First-principles data

MgCoB4 (Pbam, orthorhombic) / DFT (r2SCAN) / ε_2^inter(3 eV) 13 / ε_2^inter(5 eV) 8.6
SrAu2Sb2 (P21/m) / r²SCAN+rVV10 / ε_2^inter(0.5 eV) 42 / ε_2^inter(0.75 eV) 28 / ε_2^inter(1 eV) 17 / ε_2^inter(1.25 eV) 11 / ε_2^inter(1.5 eV) 14 / ε_2^inter(2 eV) 16
SrIr3B2 (P6/mmm, hexagonal) / DFT (r2SCAN) / ε_2^inter(3 eV) 13 / ε_2^inter(5 eV) 7.8
Y3NiB7 (Cmcm, orthorhombic) / DFT (r2SCAN) / ε_2^inter(0.5 eV) 69 / ε_2^inter(0.75 eV) 33 / ε_2^inter(1 eV) 19 / ε_2^inter(1.25 eV) 12 / ε_2^inter(1.5 eV) 12 / ε_2^inter(2 eV) 13
Ba2Ru2As2N (C2/m, monoclinic) / DFT (r2SCAN) / ε_2^inter(3 eV) 10 / ε_2^inter(5 eV) 5.4
NbNi6Zn (P4/mmm, tetragonal) / DFT (r2SCAN) / ε_2^inter(3 eV) 18 / ε_2^inter(5 eV) 7.3
Ti3Pd4Zn2 (C2/m, monoclinic) / DFT (r2SCAN) / ε_2^inter(0.5 eV) 41 / ε_2^inter(0.75 eV) 40 / ε_2^inter(1 eV) 44 / ε_2^inter(1.25 eV) 36 / ε_2^inter(1.5 eV) 29 / ε_2^inter(2 eV) 22
Ti2NbSi6 (C222, orthorhombic) / DFT (r2SCAN) / ε_2^inter(3 eV) 17 / ε_2^inter(5 eV) 21
rock-salt InAs (Fm-3m, cubic) / DFT (r2SCAN) / ε_2^inter(3 eV) 27 / ε_2^inter(5 eV) 4.3
Ta5MoMn4 (P4/mmm, tetragonal) / DFT (r2SCAN) / ε_2^inter(0.5 eV) 25 / ε_2^inter(0.75 eV) 22 / ε_2^inter(1 eV) 19 / ε_2^inter(1.25 eV) 25 / ε_2^inter(1.5 eV) 29 / ε_2^inter(2 eV) 36
Pd8PtIn2 (C2/m, monoclinic) / DFT (r2SCAN) / ε_2^inter(3 eV) 10 / ε_2^inter(5 eV) 5.4
TiNb12Al3 (Pmmm, orthorhombic) / DFT (r2SCAN) / ε_2^inter(3 eV) 19 / ε_2^inter(5 eV) 11
NbVC2 (R-3m, rhombohedral) / DFT (r2SCAN) / ε_2^inter(3 eV) 19 / ε_2^inter(5 eV) 13
Ba2Pt3InGa4 (P-4m2, tetragonal) / DFT (r2SCAN) / ε_2^inter(3 eV) 8.5 / ε_2^inter(5 eV) 6.1
Sr2Au3Ga4Bi (P-4m2, tetragonal) / DFT (r2SCAN) / ε_2^inter(3 eV) 13 / ε_2^inter(5 eV) 5.2
TiNiRuPt (Pmmm, orthorhombic) / DFT (r2SCAN) / ε_2^inter(0.5 eV) 45 / ε_2^inter(0.75 eV) 35 / ε_2^inter(1 eV) 37 / ε_2^inter(1.25 eV) 42 / ε_2^inter(1.5 eV) 42 / ε_2^inter(2 eV) 45